First-principles data

r²SCAN+D3(BJ)-ATM run on Be3CdSe2Te2 (space group Fmm2) finished: mean electronic dielectric constant ε_∞ = 6.603, zero-frequency electronic refractive index (directional average) = 2.570